Calculated properties

Ti7Sn16TeO48 [Cmmm] by HSE06 -> atomic volume 11.6 Å³ per atom
hexagonal Mo4Co3 [P6/mmm] by r2SCAN -> atomic volume 13.4 Å³ per atom
trigonal Ac2SnO [P3_121] by r2SCAN -> atomic volume 33.7 Å³ per atom
orthorhombic YHf2GaN [Cmcm] by r2SCAN -> atomic volume 17.8 Å³ per atom
tetragonal ZnIn2SnSb4 [I-42m] by r2SCANh -> atomic volume 33.1 Å³ per atom
trigonal Pb4Al2O7 [P-3] by vdW-DF-cx -> atomic volume 17.3 Å³ per atom
tetragonal Co3Zn2 [P4_12_12] by r2SCAN -> atomic volume 12.0 Å³ per atom
monoclinic LiCaYMgS4 [P2/m] by r2SCAN+rVV10 -> atomic volume 20.1 Å³ per atom